First-principles data

We ran PBEsol on Pd5Be4P (palladium beryllium phosphide) (space group P4/mmm) and found that its crystal density is 7.98 g/cm³ and its Fermi-level density of states is 0.34 per eV per atom.

We ran r2SCAN on Mn2FeNi4Cd4 (space group P4/mmm) and found that its crystal density is 7.93 g/cm³, its formation energy ΔE_cp relative to the most competing phases is 261 meV atom⁻¹, its E_coh is 2.97 eV per atom and its Fermi-level density of states is 0.43 per eV per atom.

We ran r2SCAN+rVV10 on CuAu2TaTe4 (space group I222) and found that its crystal density is 8.38 g/cm³, its formation energy ΔE_cp relative to the most competing phases is 123 meV atom⁻¹ and its E_coh is 3.88 eV per atom.

We ran r2SCAN on B5O3N3 (space group P-62m) and found that its crystal density is 2.27 g/cm³, its formation energy ΔE_cp relative to the most competing phases is 17 meV atom⁻¹ and its E_coh is 6.79 eV per atom.